Crystal; Case; Method; Remark; Binding energy to the surface (negative if bound) [eV]
CH3/monoclinic ZrO2(-111) adsorption system, bare surface; non-dissociative adsorption, θ = 0.75 nm⁻²; rev-vdW-DF2//r²SCAN+rVV10; not checked against measurements; -0.45